First-principles data

Within harmonic phonons (r2SCAN, with PBEsol+U's Born charges), Ni3TeO6 (R3) is found to have a r2SCAN ZPE of 68.8 meV per atom, a r²SCAN maximum phonon frequency ω_max of 684 1/cm, a lowest r2SCAN phonon frequency at zone-boundary points q = G/2 (negative if imaginary) of 110 1/cm, an upper bound over lower bound of the lowest forbidden phonon frequency range (DFT-r2SCAN, 1 if there is none) of 1.05 and a r2SCAN harmonic volumetric specific heat at 298 K of 3.03 MJ/(m³·K). CoTeO4 (P21/c) was studied in harmonic phonons (r2SCAN, with PBEsol+U's Born charges), where its r2SCAN ZPE equals 69.6 meV per atom, its r²SCAN maximum phonon frequency ω_max equals 716 1/cm, its lowest r2SCAN phonon frequency at zone-boundary points q = G/2 (negative if imaginary) equals 81 1/cm, its upper bound over lower bound of the lowest forbidden phonon frequency range (DFT-r2SCAN, 1 if there is none) equals 1.04 and its r2SCAN harmonic volumetric specific heat at 298 K equals 2.797 MJ/(m³·K).